Computed values

## amorphous Ga-Zn mixed oxide with a molar Ga-to-Zn ratio of 2:1, O atom (neighbours Ga at 1.83 Å (which has 4 O), Ga at 1.88 Å (5 O), Ga at 1.91 Å (4 O); 3.2 Å from the defect) at an O vacancy (charge 0; the missing O was bonded to 2 Ga and 1 Zn; nearest metals Ga at 1.5 Å, Ga at 1.6 Å, Zn at 3.3 Å, Ga at 3.3 Å and Ga at 3.5 Å), 1 eV line broadening, absolute energy scale set by the measured peak of ZnO
r²SCAN with a full core hole results
remark: not checked against measurements; a learned potential made the glass
O K-edge absorption cross section at the 1st of 2 peaks: 1.00 Mb
O K-edge XAS peak cross-section (peak 2 of 2): 1.06 Mb

## amorphous In-Ga mixed oxide with a molar In-to-Ga ratio of 1:5, O atom (neighbours Ga at 1.84 Å (which has 4 O), Ga at 1.84 Å (4 O), Ga at 2.08 Å (5 O)), defect-free, melt-quenched sample 8, broadened by 1 eV, energy scale aligned to the experimental peak of ZnO
LAK with a full core hole on r²SCAN geometries results
remark: not checked against measurements; a learned potential made the glass
O K-edge absorption cross section at the 1st of 3 peaks: 1.19 Mb
O K-edge XAS peak cross-section (peak 2 of 3): 0.83 Mb
photoabsorption cross-section σ at the 3rd of 3 O K-edge peaks: 0.43 Mb

## amorphous InGaZnO4 with a low mass density of 4.75 g cm⁻³, O atom (neighbours Zn at 1.82 Å (which has 3 O), In at 2.10 Å (5 O), In at 2.23 Å (5 O); 3.91 Å from the defect) at an O vacancy (charge 0; the missing O was bonded to 3 In and 1 Ga; nearest metals In at 2.0 Å, Ga at 2.0 Å, In at 2.2 Å, In at 2.5 Å and Zn at 3.5 Å), 1 eV line broadening, absolute energy scale set by the measured peak of ZnO
r²SCAN with half a core hole results
remark: not checked against measurements; a learned potential made the glass
O K-edge absorption cross section at the 1st of 5 peaks: 0.83 Mb
O K-edge XAS peak cross-section (peak 2 of 5): 0.81 Mb
photoabsorption cross-section σ at the 3rd of 5 O K-edge peaks: 0.77 Mb
maximum cross-section of the 4th of 5 peaks in the O K-edge absorption spectrum: 0.51 Mb
maximum cross-section of the 5th of 5 peaks in the O K-edge absorption spectrum: 0.55 Mb

## a-InGaZnO (In:Ga:Zn = 3:2:1), O atom (of a hydroxyl; neighbours Ga at 1.90 Å (which has 4 O), In at 2.21 Å (6 O); H at 0.976 Å; 0.98 Å from the defect) at interstitial H (charge +1; as a hydroxyl; nearest metals Ga at 2.4 Å, Ga at 2.7 Å, In at 2.8 Å, Ga at 3.1 Å and Ga at 3.4 Å), 1 eV line broadening, absolute energy scale set by the measured peak of ZnO
LAK with a full core hole on r²SCAN geometries results
remark: not checked against measurements; a learned potential made the glass
O K-edge absorption cross section at the 1st of 2 peaks: 1.53 Mb
O K-edge XAS peak cross-section (peak 2 of 2): 1.07 Mb

## amorphous In-Zn mixed oxide with a molar In-to-Zn ratio of 1:2, O atom (neighbours Zn at 1.92 Å (which has 4 O), Zn at 1.99 Å (4 O), Zn at 2.06 Å (4 O), In at 2.28 Å (6 O)), defect-free, melt-quenched sample 5, broadened by 1 eV, energy scale aligned to the experimental peak of ZnO
r²SCAN with half a core hole results
remark: not checked against measurements; a learned potential made the glass
O K-edge absorption cross section at the 1st of 4 peaks: 1.18 Mb
O K-edge XAS peak cross-section (peak 2 of 4): 0.99 Mb
photoabsorption cross-section σ at the 3rd of 4 O K-edge peaks: 0.97 Mb
maximum cross-section of the 4th of 4 peaks in the O K-edge absorption spectrum: 0.47 Mb

## amorphous In-Ga mixed oxide with a molar In-to-Ga ratio of 1:2, O atom (neighbours Ga at 1.97 Å (which has 5 O), In at 2.15 Å (5 O), Ga at 2.15 Å (6 O), In at 2.28 Å (6 O)), defect-free, melt-quenched sample 1, broadened by 1 eV, energy scale aligned to the experimental peak of ZnO
r²SCAN with half a core hole results
remark: not checked against measurements; a learned potential made the glass
O K-edge absorption cross section at the 1st of 4 peaks: 1.06 Mb
O K-edge XAS peak cross-section (peak 2 of 4): 1.13 Mb
photoabsorption cross-section σ at the 3rd of 4 O K-edge peaks: 0.86 Mb
maximum cross-section of the 4th of 4 peaks in the O K-edge absorption spectrum: 0.68 Mb

## amorphous Ga-Zn mixed oxide with a molar Ga-to-Zn ratio of 1:1, O atom (neighbours Zn at 1.87 Å (which has 4 O), Zn at 2.01 Å (4 O), Zn at 2.01 Å (4 O), Zn at 2.08 Å (4 O)), quenched structure 8 without defects, reorganized into a lower-energy form, spectrum broadened by 1 eV, energy scale aligned using the measured ZnO peak
r²SCAN with a full core hole results
remark: not checked against measurements; a learned potential made the glass
O K-edge absorption cross section at the 1st of 3 peaks: 1.07 Mb
O K-edge XAS peak cross-section (peak 2 of 3): 0.73 Mb
photoabsorption cross-section σ at the 3rd of 3 O K-edge peaks: 0.49 Mb

## amorphous In-Zn mixed oxide with a molar In-to-Zn ratio of 2:1, O atom (neighbours Zn at 2.00 Å (which has 4 O), In at 2.19 Å (6 O), In at 2.27 Å (6 O), In at 2.28 Å (6 O)), defect-free, melt-quenched sample 6, broadened by 1 eV, energy scale aligned to the experimental peak of ZnO
LAK with a full core hole on r²SCAN geometries results
remark: not checked against measurements; a learned potential made the glass
O K-edge absorption cross section at the 1st of 2 peaks: 1.14 Mb
O K-edge XAS peak cross-section (peak 2 of 2): 0.90 Mb

## a-InGaZnO (In:Ga:Zn = 2:1:3), O atom (neighbours Zn at 1.92 Å (which has 4 O), Zn at 1.94 Å (4 O), Zn at 1.97 Å (5 O), Zn at 1.98 Å (4 O)), defect-free, melt-quenched sample 7, broadened by 1 eV, energy scale aligned to the experimental peak of ZnO
r²SCAN with half a core hole results
remark: not checked against measurements; a learned potential made the glass
O K-edge absorption cross section at the 1st of 3 peaks: 0.70 Mb
O K-edge XAS peak cross-section (peak 2 of 3): 1.06 Mb
photoabsorption cross-section σ at the 3rd of 3 O K-edge peaks: 1.01 Mb

## a-InGaZnO (In:Ga:Zn = 2:3:1), O atom (neighbours Ga at 1.86 Å (which has 4 O), Ga at 1.90 Å (4 O), Ga at 2.09 Å (5 O)), defect-free, melt-quenched sample 7, broadened by 1 eV, energy scale aligned to the experimental peak of ZnO
r²SCAN with a full core hole results
remark: not checked against measurements; a learned potential made the glass
O K-edge absorption cross section at the 1st of 3 peaks: 1.56 Mb
O K-edge XAS peak cross-section (peak 2 of 3): 0.87 Mb
photoabsorption cross-section σ at the 3rd of 3 O K-edge peaks: 0.52 Mb

## a-InGaZnO (In:Ga:Zn = 2:1:1), O atom (neighbours Zn at 1.98 Å (which has 4 O), In at 2.11 Å (6 O), In at 2.18 Å (6 O), In at 2.19 Å (5 O); 2.28 Å from the defect) at an O vacancy (charge +2; the missing O was bonded to 3 In and 1 Zn; nearest metals In at 2.2 Å, In at 2.4 Å, In at 2.4 Å, Zn at 2.9 Å and Ga at 3.5 Å), 1 eV line broadening, absolute energy scale set by the measured peak of ZnO
r²SCAN with a full core hole results
remark: not checked against measurements; a learned potential made the glass; includes a lasting rearrangement of the glass
O K-edge absorption cross section at the 1st of 2 peaks: 1.24 Mb
O K-edge XAS peak cross-section (peak 2 of 2): 1.02 Mb

## amorphous In-Ga-Zn oxide (In:Ga:Zn = 10:1:1), O atom (neighbours In at 1.97 Å (which has 5 O), In at 2.10 Å (6 O), In at 2.20 Å (5 O)), defect-free, quenched sample 5, 1 eV broadening, energy scale calibrated to ZnO's measured peak
r²SCAN with a full core hole results
remark: not checked against measurements; a learned potential made the glass
O K-edge absorption cross section at the 1st of 3 peaks: 0.77 Mb
O K-edge XAS peak cross-section (peak 2 of 3): 0.72 Mb
photoabsorption cross-section σ at the 3rd of 3 O K-edge peaks: 0.57 Mb

## a-InGaZnO (In:Ga:Zn = 1:1:4), O atom (neighbours Ga at 1.96 Å (which has 4 O), Zn at 1.97 Å (4 O), Zn at 2.14 Å (4 O), Zn at 2.14 Å (4 O); 1.78 Å from the defect) at an O vacancy (charge +2; the missing O was bonded to 1 Ga and 3 Zn; nearest metals Ga at 1.8 Å, Zn at 2.0 Å, Zn at 2.3 Å, Zn at 2.5 Å and Ga at 2.9 Å), 1 eV line broadening, absolute energy scale set by the measured peak of ZnO
r²SCAN with a full core hole results
remark: not checked against measurements; a learned potential made the glass
σ_abs at the only O K-edge peak: 1.22 Mb